Si dangling bond (back-bonded to two Ge and one Si) near the HfO2/SiO2/Si0.75Ge0.25(001) interface with Si0.75Ge0.25 strained to Si, 0.6 Å into the Si0.75Ge0.25 from interface 4, the lower (001) face of Si0.75Ge0.25 against SiO2, total charge 0, reaction: Si• + HF → Si-F + H by r²SCAN (remark: one path at one site in one model; the released atom ends up bonded, not free; not checked against measurements) → energy difference between final and initial states, E_f − Ei -0.11 eV
threefold-coordinated N with a dangling bond (bonded to three Ga) near the Al2SiO5/GaN(0001) interface, 1.1 Å into the GaN from interface 2, the N face, (000-1), of GaN against Al2SiO5, total charge 0, reaction: N• + H2 → N-H + H by HISS (remark: one path at one site in one model; the start was held apart, and is no minimum; the released atom ends up bonded, not free; not checked against measurements) → energy difference between final and initial states, E_f − Ei -0.96 eV